First-principles data

Formula & Symmetry & System & Functional & Remark & Defect formation enthalpy ΔH_f [eV] \\
\hline
CaFeGaO4 & Cmcm & neutral vacancy on the oxygen sublattice (4-fold site), 28-atom cell, from the pure elements & GGA-PBEsol & - & 4.3 \\
In3Ga4P3As4 & R3m & neutral indium-on-gallium antisite defect (site 4 of 4), 42-atom cell, from the pure elements & vdW-DF3-opt1 & doubtful: it includes the strain energy of another functional's geometry & 0.3 \\
θ-Al2Cu & I4/mcm & neutral vacancy on the copper sublattice, 24-atom cell, Al-rich & PET-MAD-S 1.6 (machine-learned potential) & - & 0.7 \\
Ti3Cu & Pm-3n & neutral Cu vacancy, 32-atom cell, Ti-rich & HSE & doubtful: it includes the strain energy of another functional's geometry & 2.8 \\
Ba2Au & I4/mmm & neutral native barium interstitial, 27-atom cell, Ba-rich & HSE & doubtful: it includes the strain energy of another functional's geometry & 2.4 \\
ScIn3S6 & P21/m & neutral In vacancy (site 2 of 3), 40-atom cell, from the pure elements & PET-OMat-S (machine-learned potential) & - & 2.4 \\
Zr5Ag & P4/mmm & neutral vacancy on the zirconium sublattice (site 1 of 3), 24-atom cell, Ag-rich & GGA-PBEsol & - & 2.2 \\
PbSnS2 & C2/m & neutral vacancy on the tin sublattice (site 1 of 3), 48-atom cell, from the pure elements & vdW-DF3-opt1 & doubtful: it includes the strain energy of another functional's geometry & 1.5 \\
TiCo5Al4 & P4/mmm & neutral aluminum-on-titanium antisite defect, 40-atom cell, from the pure elements & r²SCAN & doubtful: it includes the strain energy of another functional's geometry & -1.5 \\
BaCrSeO6 & C2 & neutral copper interstitial, 27-atom cell, from the pure elements & MS0 & doubtful: it includes the strain energy of another functional's geometry & 0.1 \\
NbMoNi2Al4 & P-4m2 & neutral Ni-on-Al antisite (next to 4 Al, 4 Nb and 4 Ni), 32-atom cell, from the pure elements & r2SCAN+rVV10 & - & 0.4 \\
AgCu4In & F-43m & neutral In vacancy, 24-atom cell, from the pure elements & r²SCAN & - & 1.7 \\